Computed values

monoclinic FeCoP4 (space group P2/m, No. 10), Sb_P center (next to 2 Co, 1 Fe and 1 P), 1 out of 16
functional: DFT (PBEsol)
substitution energy: 1.5 eV

Y6PtTe3S2 (space group C2/m), Cl substituting for S, 1 in 8
functional: HSE06 hybrid DFT
remark: doubtful: it includes the strain energy of another functional's geometry
substitution energy: 1.5 eV

rhombohedral NaInSe2 (space group R-3m, No. 166), Si_In center, 1 out of 7
functional: DFT (PBEsol)
substitution energy: 1.3 eV

trigonal Pd25Ge9 (space group P-3, No. 147), Sb_Ge center (8-fold site), 1 out of 9
functional: DFT-LDA
remark: doubtful: it includes the strain energy of another functional's geometry
substitution energy: 0.6 eV

hexagonal Au3Ag2In3 (space group P6_3/mcm, No. 193), Cd_Ag center, 1 out of 8
functional: PET-OMat-S (machine-learned potential)
substitution energy: -0.1 eV

monoclinic MgZn2Te3 (space group Cc, No. 9), I_Te center (site 3 of 3), 1 out of 18
functional: r2SCAN meta-GGA
substitution energy: 1.6 eV

C15 NbCo2 (space group Fd-3m), Ti substituting for Co, 1 in 16
functional: DFT (PBEsol)
substitution energy: -0.2 eV

orthorhombic perovskite potassium metaniobate, Cd_K center, 1 out of 6
functional: DFT (PBEsol)
substitution energy: 3.2 eV